crystal & space group & case & method & remark & result \\
\hline
amorphous 1:2:1 indium-gallium-zinc oxide & - & O atom (neighbours Ga at 1.80 Å (which has 4 O), Zn at 1.91 Å (4 O), Ga at 1.97 Å (4 O); 2.47 Å from the defect) at interstitial H (charge -1; as H on metal; nearest metals Ga at 1.6 Å, Zn at 2.1 Å, In at 2.8 Å, Zn at 3.0 Å and Zn at 3.2 Å) & LAK on r2SCAN geometries & such values missed their lab check; a learned potential made the glass; usually not the lowest form at this charge & ¹⁷O quadrupolar coupling constant C_Q 4.85 MHz; electric field gradient asymmetry parameter 0.46 \\
(1$\bar{1}$02) face of alpha-phase Al$_{2}$O$_{3}$, hydroxylated to 4.1 terminally bound and 4.1 bridge-bonded OH per nm² & - & C atom (bonded to 2 H, C and S) of intact adsorbed EtSH, adsorbed at an areal density of 0.82/nm² & HSE06 ΔSCF on r2SCAN+rVV10 geometries & not checked against measurements; at best metastable, as a reacted form is lower & CLS of C 1s relative to C bonded to 2 H, C and S in ethanethiol vapour -1.09 eV \\
melt-quenched amorphous InGaZnO$_{4}$ (quench rate 3 K/ps) & - & Ga atom (bonded to 4 O at 1.80 to 1.92 Å), non-defective cell, melt-quench realization 6 & r2SCAN with semicore states & such values missed their lab check; a learned potential made the glass & ⁷¹Ga NMR quadrupolar coupling parameter C_Q -25.3 MHz \\
ZrSiO4 & I41/amd & P on Si's site next to Y on Zr's site, in its lowest form at each charge & DFT-HSE06 & the supercell may bias an open shell's anisotropy; not checked against measurements & lowest diagonal component of the elastic dipole tensor in its principal axes, for charge state +1 and a Fermi level at the valence band edge (positive if it swells the crystal) 5.6 eV; middle principal elastic dipole moment at charge +1, Fermi level at VBM (sign convention: positive expands the crystal) 10.4 eV; P$_{1}$ in the +1 charge state for E$_{F}$ = E$_{v}$ (elastic dipole principal values ordered P$_{1}$ ≥ P$_{2}$ ≥ P$_{3}$, positive for dilatation of the crystal) 13.6 eV \\
α-cristobalite SiO$_{2}$(101) surface with 4.9 single silanol groups/nm² & - & reaction O-SiMe2(NMe2)* + O → O-SiOMe(NMe2)* + Me (ligand's substitution by a radical; following O-H* + SiMe2(NMe2)2 → O-SiMe2(NMe2)* + HNMe2; the grafted Si is bonded to one O of the surface), cell area 1.63 nm² & r2SCAN+rVV10 & - & μ$_{after}$ − μ$_{before}$ for the surface in this step (per cell, outward component, without any gaseous product) 0.05 e Å \\
monoclinic ZrO$_{2}$ & P2$_{1}$/c & point defect $\mathrm{Cd_{Zr}}$, charge -1, spin 1/2, about C1 symmetry, nucleus: Zr with 7 O at 2.10 to 2.17 Å, 2.1 Å from the atom with the most spin & DD-PBE0 on HSE06 geometries & this charge is never the stable one; the isotropic part is numerically unsure by about 3 MHz; the isotropic part lacks core polarization & ⁹¹Zr Fermi contact term A$_{iso}$ 12.3 MHz \\
reaction Ir(EtCp)(chd)* → Ir(cyclo[C(CHCH3)CHCHCHCH])(chd)* + H* on Ir(211) precovered with 1.6 (EtCp) per nm² & - & 1.82 nm² cell, chd: 1,3-cyclohexadiene & optB88-vdW//rev-vdW-DF2 & the same calculation in rev-vdW-DF2 missed its lab check on clean surfaces' barriers; an adsorbate's ring lies on the surface, and has nearly left its metal & E$_{a}$ from the adsorbed reactant 0.98 eV \\
aqueous-phase rupture of the Si–O linkage by H2O in hafnium silicate modeled as the cluster SiF$_{3}$-OHf(OH)$_{3}$ & - & model with 3 extra explicit waters, reacting associatively in pure water & LC-ωPBE-D3(BJ)/SMD//B3LYP-D4 & this method missed its lab check; the change with temperature is unreliable; the metal has fewer neighbors than in many solids, so may react far more easily than its film; the metal may hold too few waters; forms with a further bridge, which can be much lower, were left out & log₁₀(k$_{TST}$/s⁻¹) per bond (pure H₂O, 80 °C) 5.7; log₁₀(k$_{TST}$/s⁻¹) per bond (pure H₂O, 160 °C) 6.9 \\
a-InGaO (In:Ga = 1:1) & - & O atom (bonded to 2 In and 1 Ga; 2.64 Å from the defect) at an O vacancy holding one H (charge -1; as H on metal; the missing O was bonded to 3 In and 1 Ga; nearest metals Ga at 1.5 Å, In at 2.4 Å, In at 2.4 Å, In at 2.5 Å and Ga at 3.6 Å) & LAK on r2SCAN geometries & such values missed their lab check; a learned potential made the glass; it may ionize in a larger cell; metals trap two of the electrons, and in HSE06 such forms are almost never as stable as charge +1 & ¹⁷O quadrupolar coupling constant C_Q 4.61 MHz \\
cubic Sc2O3 & Ia-3 & Bi on Sc's site, on the 8a site with 6 O neighbours at a mean 2.12 Å & DFT-r2SCAN & - & d$_{min}$(Bi–O), q = +2 2.09 angstrom; bismuth displacement from the lattice site in the +2 charge state 0.01 angstrom \\
association equilibrium [Ga(C$_{3}$H$_{2}$O$_{4}$)$_{2}$(H$_{2}$O)$_{2}$]⁻ + C$_{3}$H$_{2}$O$_{4}$²⁻ ⇌ [Ga(C$_{3}$H$_{2}$O$_{4}$)$_{3}$]³⁻ + 2 H$_{2}$O in water & - & ligand, in any protonation state: malonate & ωB97M-V/SMD//B3LYP-D4 with 12 explicit outer waters & this method missed its lab check; the method's mean absolute error on like measurements is 2.5 log units & log10 of the stability constant at 25 °C -1.6; standard molar Gibbs energy of reaction at 25 °C 8.8 kJ mol⁻¹ \\
shorted parallel-plate capacitor made of (0001)-oriented WZ Al$_{0.67}$Sc$_{0.33}$N and (111)-oriented, titanium-terminated TiN electrodes & - & 8 cation planes thick, ordered alloy with zigzag chains of the rarer cation, rock-salt TiN strained to fit the film, abrupt single-domain model, with Nb in place of the metal of the electrode's first plane at its top interface, polarized toward the top interface, at the interface that the polarization points away from & r2SCAN+rVV10 & not checked against measurements; the electrode is strained by up to 5.6% & 2D density of N(film)···Ti(electrode) close contacts 25.3 per nm²; minimum N(film)–Ti(electrode) interatomic distance d$_{min}$ 2.22 angstrom; interatomic distance averaged over N(film)···Ti(electrode) contacts 2.29 angstrom; 2D density of Al(film)···Ti(electrode) close contacts 14.5 per nm²; minimum Al(film)–Ti(electrode) interatomic distance d$_{min}$ 2.62 angstrom; interatomic distance averaged over Al(film)···Ti(electrode) contacts 2.86 angstrom \\